Calculated properties

We ran HISS on an Ag-on-vanadium substitution (Ag_{V}) in scheelite-type lutetium orthovanadate in I4_1/a, #88 (1 in 4) and found that its calculated HOMO-LUMO gap is 2.563 eV.
When a (010)-oriented Ti2WCo3Ge3 surface in Amm2, #38 (10.5 Å film) is calculated with DFT-HSE06 (remark: doubtful), the electron work function is 3.85 eV.